At the PBEsol on rescaled r²SCAN geometries level, an unsupported nanowire of diameter 0.96 nm with its axis along [111], made of AlIr [No. 221] (28 atoms per unit cell, composition Al<sub>14</sub>Ir<sub>14</sub>) (remark: not checked against measurements) shows a per-atom excess energy E<sub>exc</sub> vs. bulk (0 K) of 0.927 eV/atom and an excess energy per unit nominal surface area at 0 K of 2.66 J/m2. At the HSE06 (relaxed in HSE06) level, interstitial O in amorphous In-Ga oxide (In:Ga = 1:2) (at a site where it rests at charge 0 as a peroxide ion, with O bonded to Ga at 1.88 Å, Ga at 2.12 Å, and O bonded to Ga at 2.00 Å, Ga at 2.01 Å) (remark: a learned potential made the glass; not checked against measurements, and a related check on crystals missed; one site in one model; includes a lasting rearrangement of the glass) shows a (0/-) acceptor level below the conduction band of 1.53 eV, a (-/2-) double acceptor level below the conduction band of 1.55 eV, a (0/2-) transition level above the valence band of 1.55 eV, a (0/-) acceptor level above the valence band of 1.56 eV and a (-/2-) double acceptor level above the valence band of 1.54 eV.